Computed values

[DFT-HSE06] Si_2O≡Si dangling bond near the interface in Si(001)/SiO2/HfO2, 0.6 Å into the Si from interface 1, the upper (001) face of Si against SiO2, total charge 0, reaction: Si-Cl + H2O → Si-OH + HCl (remark: one path at one site in one model; the bonds that change differ from those named; not checked against measurements): energy of the initial state relative to the neutral passivated site alone and H2O in the gas = 1.90 eV, energy of the transition state relative to the neutral passivated site alone and H2O in the gas = 2.37 eV, energy of the final state relative to the neutral passivated site alone and H2O in the gas = -0.77 eV
[r2SCAN+rVV10] a Si dangling bond (backed by two O and one Si) near the interface of SiO2 on Si0.75Ge0.25(110) strained to Si, 1.4 Å into the amorphous SiO2 from interface 1, total charge 0, reaction: Si-H + H2O → Si-OH + H2 (remark: one path at one site in one model; not checked against measurements): energy of the initial state relative to the neutral passivated site alone and H2O in the gas = -0.62 eV, energy of the transition state relative to the neutral passivated site alone and H2O in the gas = 1.03 eV
[DFT-r2SCAN] a Si dangling bond (backed by two O and one Si) near the interface of SiO2 on Si(001) (model 2), 0.9 Å into the amorphous SiO2 from interface 1, total charge 0, reaction: Si-H + H2O → Si-OH + H2 (remark: one path at one site in one model; not checked against measurements): energy of the initial state relative to the neutral passivated site alone and H2O in the gas = -0.26 eV, energy of the transition state relative to the neutral passivated site alone and H2O in the gas = 1.21 eV
[RPBE] As dangling bond with mixed Al/Ga/In back bonds (one of each) near the As-terminated In₀.₅Ga₀.₅As(001)/Al₂O₃ interface, 1.0 Å into the In0.5Ga0.5As from interface 2, the lower As-terminated (001) face of In0.5Ga0.5As against Al2O3, total charge 0, reaction: As-H + H2O → As-OH + H2 (remark: one path at one site in one model; an end point may not be fully relaxed; the path dips below its start; not checked against measurements): energy of the initial state relative to the neutral passivated site alone and H2O in the gas = 0.68 eV
[r2SCAN+rVV10] threefold-coordinated Si atom bonded to two N and one O, close to the Si2N2O/Si(001) interface, 3.5 Å into the amorphous Si2N2O from interface 1, total charge 0, reaction: Si-H + H2O → Si-OH + H2 (remark: one path at one site in one model; not checked against measurements): energy of the initial state relative to the neutral passivated site alone and H2O in the gas = -0.22 eV, energy of the transition state relative to the neutral passivated site alone and H2O in the gas = 1.42 eV, energy of the final state relative to the neutral passivated site alone and H2O in the gas = -0.33 eV
[HISS] Si dangling bond with three O back bonds near the interface of SiO2 on 4H-SiC{0001} polar faces, 4.6 Å into the amorphous SiO2 from interface 1, the Si face, (0001), of 4H-SiC against SiO2, total charge 0, reaction: Si-Cl + H2O → Si-OH + HCl (remark: one path at one site in one model; the bonds that change differ from those named; an end point may not be fully relaxed; not checked against measurements): energy of the initial state relative to the neutral passivated site alone and H2O in the gas = -0.11 eV, energy of the transition state relative to the neutral passivated site alone and H2O in the gas = 1.30 eV
[RPBE] a Si dangling bond (backed by one Ge, one O and one Si) near the interface of HfO2/SiO2 on Si0.75Ge0.25(001) strained to Si, 0.6 Å into the Si0.75Ge0.25 from interface 1, the upper (001) face of Si0.75Ge0.25 against SiO2, total charge 0, reaction: Si-H + H2O → Si-OH + H2 (remark: one path at one site in one model; not checked against measurements): energy of the initial state relative to the neutral passivated site alone and H2O in the gas = -0.98 eV, energy of the transition state relative to the neutral passivated site alone and H2O in the gas = 2.25 eV
[HISS] Ge DB backed by three O atoms near the Ge(001)/GeO2 interface, 3.7 Å into the amorphous GeO2 from interface 2, total charge 0, reaction: Ge-H + H2O → Ge-OH + H2 (remark: one path at one site in one model; not checked against measurements): energy of the initial state relative to the neutral passivated site alone and H2O in the gas = -0.43 eV, energy of the transition state relative to the neutral passivated site alone and H2O in the gas = 2.02 eV